First-principles data

orthorhombic Pd6GaAl (Cmmm, orthorhombic) by r2SCAN => absorption cross section per unit volume of a small sphere in water from 400 to 700 nm 17 μm²/μm³, absorption cross section per unit volume of a small sphere in water from 700 to 1350 nm 4.2 μm²/μm³
cubic TiFeRhGe (F-43m, cubic) by r2SCAN => absorption cross section per unit volume of a small sphere in water from 400 to 700 nm 8.6 μm²/μm³, absorption cross section per unit volume of a small sphere in water from 700 to 1350 nm 4.3 μm²/μm³
orthorhombic Mg3AgZn (Cmcm, orthorhombic) by r2SCAN => absorption cross section per unit volume of a small sphere in water from 400 to 700 nm 7.6 μm²/μm³, absorption cross section per unit volume of a small sphere in water from 700 to 1350 nm 2.0 μm²/μm³
SrNi4P2 (Cmmm) by r2SCAN => absorption cross section per unit volume of a small sphere in water from 400 to 700 nm 26 μm²/μm³, absorption cross section per unit volume of a small sphere in water from 700 to 1350 nm 7.4 μm²/μm³
hexagonal Mo2GeB (P63/mmc, hexagonal) by r2SCAN => absorption cross section per unit volume of a small sphere in water from 400 to 700 nm 13 μm²/μm³, absorption cross section per unit volume of a small sphere in water from 700 to 1350 nm 5.0 μm²/μm³
Au8Ga (I4/mmm) by r2SCAN => absorption cross section per unit volume of a small sphere in water from 400 to 700 nm 28 μm²/μm³, absorption cross section per unit volume of a small sphere in water from 700 to 1350 nm 1.7 μm²/μm³
rhombohedral Mg2Zr2Pt3 (R3m, rhombohedral) by r2SCAN => absorption cross section per unit volume of a small sphere in water from 400 to 700 nm 18 μm²/μm³, absorption cross section per unit volume of a small sphere in water from 700 to 1350 nm 4.1 μm²/μm³
tetragonal Mg2PdGa8 (P4/mmm, tetragonal) by r2SCAN => absorption cross section per unit volume of a small sphere in water from 400 to 700 nm 6.4 μm²/μm³, absorption cross section per unit volume of a small sphere in water from 700 to 1350 nm 1.7 μm²/μm³
Lu5Ge3C (P63/mcm) by r2SCAN => absorption cross section per unit volume of a small sphere in water from 400 to 700 nm 14 μm²/μm³, absorption cross section per unit volume of a small sphere in water from 700 to 1350 nm 5.7 μm²/μm³
orthorhombic Pt2AuIn2 (Immm, orthorhombic) by r2SCAN => absorption cross section per unit volume of a small sphere in water from 400 to 700 nm 19 μm²/μm³, absorption cross section per unit volume of a small sphere in water from 700 to 1350 nm 5.7 μm²/μm³
tetragonal Pd2Ge (I4/mmm, tetragonal) by r2SCAN => absorption cross section per unit volume of a small sphere in water from 400 to 700 nm 25 μm²/μm³, absorption cross section per unit volume of a small sphere in water from 700 to 1350 nm 4.8 μm²/μm³
cubic Ba3Rh4Ge4 (I-43m, cubic) by r2SCAN => absorption cross section per unit volume of a small sphere in water from 400 to 700 nm 19 μm²/μm³, absorption cross section per unit volume of a small sphere in water from 700 to 1350 nm 7.9 μm²/μm³
Zr2CuGa3 (Fmmm) by r2SCAN => absorption cross section per unit volume of a small sphere in water from 400 to 700 nm 12 μm²/μm³, absorption cross section per unit volume of a small sphere in water from 700 to 1350 nm 5.0 μm²/μm³
monoclinic Cu6Au2Al (C2/m, monoclinic) by r2SCAN => absorption cross section per unit volume of a small sphere in water from 400 to 700 nm 24 μm²/μm³, absorption cross section per unit volume of a small sphere in water from 700 to 1350 nm 2.1 μm²/μm³
orthorhombic Sc5Rh6In (Cmmm, orthorhombic) by r2SCAN => absorption cross section per unit volume of a small sphere in water from 400 to 700 nm 20 μm²/μm³, absorption cross section per unit volume of a small sphere in water from 700 to 1350 nm 5.4 μm²/μm³
tetragonal BaAu2GaAl (P4/nmm, tetragonal) by r2SCAN => absorption cross section per unit volume of a small sphere in water from 400 to 700 nm 25 μm²/μm³, absorption cross section per unit volume of a small sphere in water from 700 to 1350 nm 4.0 μm²/μm³
tetragonal Ba2Au3Ga4Ge (P-4m2, tetragonal) by r2SCAN => absorption cross section per unit volume of a small sphere in water from 400 to 700 nm 19 μm²/μm³, absorption cross section per unit volume of a small sphere in water from 700 to 1350 nm 4.8 μm²/μm³
orthorhombic Mo2OsB2 (Pnnm, orthorhombic) by r2SCAN => absorption cross section per unit volume of a small sphere in water from 400 to 700 nm 12 μm²/μm³, absorption cross section per unit volume of a small sphere in water from 700 to 1350 nm 3.4 μm²/μm³
tetragonal Nb2IrPd (P4/mmm, tetragonal) by r2SCAN => absorption cross section per unit volume of a small sphere in water from 400 to 700 nm 11 μm²/μm³, absorption cross section per unit volume of a small sphere in water from 700 to 1350 nm 3.6 μm²/μm³
orthorhombic Mg6Pd5Sn (Immm, orthorhombic) by r2SCAN => absorption cross section per unit volume of a small sphere in water from 400 to 700 nm 25 μm²/μm³, absorption cross section per unit volume of a small sphere in water from 700 to 1350 nm 3.2 μm²/μm³
Rh4Ir5 (Immm) by r2SCAN => absorption cross section per unit volume of a small sphere in water from 400 to 700 nm 6.5 μm²/μm³, absorption cross section per unit volume of a small sphere in water from 700 to 1350 nm 1.7 μm²/μm³
hexagonal Y3Mg3Pd2Pt (P-62m, hexagonal) by r2SCAN => absorption cross section per unit volume of a small sphere in water from 400 to 700 nm 27 μm²/μm³, absorption cross section per unit volume of a small sphere in water from 700 to 1350 nm 5.8 μm²/μm³
Ti10CSb6 (P-31m) by r2SCAN => absorption cross section per unit volume of a small sphere in water from 400 to 700 nm 15 μm²/μm³, absorption cross section per unit volume of a small sphere in water from 700 to 1350 nm 5.5 μm²/μm³
tetragonal Hf2ZrAuN (P4/mmm, tetragonal) by r2SCAN => absorption cross section per unit volume of a small sphere in water from 400 to 700 nm 12 μm²/μm³, absorption cross section per unit volume of a small sphere in water from 700 to 1350 nm 5.3 μm²/μm³